Computed values

WC gives cadmium magnesium sulfide (Cd₂MgS₃) (P3m1) (ε_biax = +3.6% in the (0001) plane) a computed band gap of 1.26 eV.
AM05 predicts that H4CoO2BrCl (Cm) (spins alternating (110) planes) has a net spin moment of 0.00 Bohr magnetons per atom.
LDA (VWN) predicts that hafnium tin sulfide (HfSnS₄) (P3m1) has a conduction-band effective mass of 0.55 m₀.
PET-OMAD-S (machine-learned potential) predicts that Cd₂SeTe (R3m) (ε_biax = -2% in the (0001) plane) has a strain energy per atom of 5.986 meV atom⁻¹ and a mean in-plane stress σ_∥ (positive = tensile) of -1.553 GPa.